Calculated properties

Task: estimate the r2SCAN ΔSCF on r2SCAN+rVV10 geometries result for a surface O atom (bonded to 2 Zn, and to Sn of the adsorbate; 0.2 Å above the adsorbate-free surface's top heavy atom) beside the adsorbed product of the step O-SnMe3* + H2O → O-SnMe2(OH)* + CH4 (earlier: SnMe4 binds at O-H and loses Me as CH4) on hydroxylated wurtzite ZnO(0001) (5.6 bridging OH/nm²) (coverage = 0.92/nm2) (remark: its lab check passed, but had no case like this; the slab has an unscreened polarization field; the product may have lower forms).
Answer: core-hole screening contribution to the O 1s BE shift relative to the substrate signal 0.09 eV